Simulation summary

formula & space group & functional & result \\
\hline
K2Cd2STeSe & Cm & MS-B86bl & electron band mass 0.25 m_e \\
Ra2Sr2SiGe & P-4m2 & PET-MAD-S 1.6 (machine-learned potential) & minimum optical phonon frequency ω$_{min}$ at the Γ point (imaginary modes negative) 44.39 cm^-1 \\